Calculated properties

Calculations on trigonal CrTiNbN₃ [P3m1, trigonal] with PET-OMat-S (machine-learned potential) yield a bulk modulus of 245 GPa.
Calculations on a sheet of FeCl2 with r2SCAN yield a density of states within about 0.2 eV of the Fermi level of 0.737 states/eV per atom, a spin polarisation near the Fermi level of -100 % and a largest spin moment on one atom of 3.530 μB.
With MACE-MPA-0 (machine-learned potential), we obtain for Ba2BiTaO6 [Amm2] a lowest optical phonon at the zone centre (negative if imaginary) of 14.58 cm⁻¹.
With PBE, we obtain for trigonal CdSnNSb [P3m1, trigonal] a volume of 25.7 Å³ per atom.
With PBEsol, we obtain for zinc-blende InP [F-43m] (-1.5% uniaxial strain along [110], other dimensions held) a calculated band gap of 0.58 eV. Measurements on unstrained InP (F-43m) find a band gap of 1.35 eV (300 K).
With MACE-MPA-0+D3(BJ) (machine-learned potential), we obtain for rhombohedral ScInO₃ [R3c, rhombohedral] (remark: without LO-TO splitting) a highest zone-center phonon of 623 cm⁻¹.
Calculations on monoclinic TiTa₂NbC₄ [P2/m, monoclinic] with r2SCAN yield a density of states within about 0.2 eV of the Fermi level of 0.328 states/eV per atom.
With MACE-MPA-0+D3(BJ) (machine-learned potential), we obtain for trigonal InGaSeTe [P-3m1, trigonal] (-1% biaxial strain parallel to (0001)) an energy relative to the unstrained cell of 1.179 meV/atom and a mean in-plane stress, positive in tension of -0.643 GPa.